First-principles data

At the a tunnelling model on HSE06 + SOC level, B replacing Ge in layer 1 at an amorphous Ti$_{0.33}$(Si,Ge)0.67 contact to Si$_{0.5}$Ge$_{0.5}$ (sample 2, site 3, nearest neighbours: 1 Ti, 2 Ge, 1 Si) shows a log10 of the contact resistivity in Ω cm² of -8.81.